With r2SCAN meta-GGA, we obtain for Cu4MgRh in F-43m, #216 an ε′(633 nm) of -10 and an Im(ε) at 633 nm of 31.
With r2SCAN meta-GGA, we obtain for Fe4ScZn in F-43m, #216 an ε′(633 nm) of -3.9 and an Im(ε) at 633 nm of 17.
Calculations on CuLaSb in P-6m2, #187 with r2SCAN meta-GGA yield an ε′(633 nm) of 2.2 and an Im(ε) at 633 nm of 15.
Calculations on Sr3Ga4Ge4 in C2/m with r2SCAN meta-GGA yield an ε′(633 nm) of 8.4 and an Im(ε) at 633 nm of 18.
With r2SCAN meta-GGA, we obtain for GaIn8Pd3 in Pm-3m, #221 an ε′(633 nm) of -16 and an Im(ε) at 633 nm of 27.
Calculations on Hf4Ni4Si7 in I4/mmm, #139 with r2SCAN meta-GGA yield an ε′(633 nm) of 3.6 and an Im(ε) at 633 nm of 19.
With r2SCAN meta-GGA, we obtain for RuZn3Zr2 in R-3m, #166 an ε′(633 nm) of -1.3 and an Im(ε) at 633 nm of 22.
Calculations on GeHf4Se5 in C2/m, #12 with r2SCAN meta-GGA yield an ε′(633 nm) of 6.7 and an Im(ε) at 633 nm of 11.